LDA run on MgScB₄ (Pmmm), neutral vacancy on the Mg sublattice, 24-site supercell, all Δμ = 0 relative to the elemental phases (remark: doubtful: it includes the strain energy of another functional's geometry) finished: formation energy = 2.89 eV
revPBE+D3(BJ) run on Zn2SSe (R3m), (11-20) surface, 7.9 Å film finished: calculated band gap = 2.22 eV